Crystal, Space group, Functional, Result
BiRh2Sr5, No. 140, r²SCAN, "resistivity × MFP, worst axis 54.2 ×10⁻¹⁶ Ω m²"
ZrHfS6, No. 6, r2SCAN+rVV10, "m*_DOS,h 2.2 m₀; NV (300 K) 8.2e+19 per cm³; VB1–VB2 splitting 0.00 eV"
AlFe2Si, No. 123, r²SCAN, C11 383 GPa; C12 167 GPa; C13 153 GPa; C33 383 GPa; C44 162 GPa; C66 159 GPa
Ni4Sc5Y, No. 123, r²SCAN, n(Y 4d) per atom summed over filled states 2.3; mean energy of the filled yttrium 4d states measured from the Fermi level -1.01 eV; n(Sc 3d) per atom summed over filled states 1.9; mean energy of the filled scandium 3d states measured from the Fermi level -2.00 eV; n(Ni 3d) per atom summed over filled states 8.9; mean energy of the filled nickel 3d states measured from the Fermi level -2.15 eV
AlGaCu2Ni2Zr2, No. 115, r²SCAN, R at λ = 450 nm 46 %; R at λ = 550 nm 40 %; R at λ = 633 nm 46 %; R at λ = 650 nm 47 %
CoAsP, No. 4, r²SCAN, mean atoms-in-molecules (AIM) basin volume for Co 10.4 Å³; mean atoms-in-molecules (AIM) basin volume for As 16.6 Å³; mean atoms-in-molecules (AIM) basin volume for P 15.4 Å³
OsCs2BrCl5, No. 107, r2SCAN+rVV10, V/N 30 Å^3/atom
CsTlSiS3, P-1, r2SCAN+rVV10, "me* (DOS) 1.8 m₀; effective density of states at the conduction band edge at room temperature 6.1e+19 per cm³; energy separation to the next conduction band 0.79 eV; hole effective mass mh* 1.4 m₀; m*_DOS,h 1.4 m₀; NV (300 K) 4.2e+19 per cm³"